First-principles data

- Tl<sub>2</sub>Fe<sub>4</sub>O<sub>7</sub> (#8): r²SCAN mean atomic volume 15.1 Å^3/atom
- Fe<sub>2</sub>VS<sub>4</sub> (#9): r2SCAN+rVV10 mean atomic volume 16.6 Å^3/atom
- Ra3As2S8 (C2/c): r²SCAN mean atomic volume 29.0 Å^3/atom
- K<sub>2</sub>PtI<sub>4</sub>Br<sub>2</sub> (#139): r2SCAN+rVV10 mean atomic volume 35.2 Å^3/atom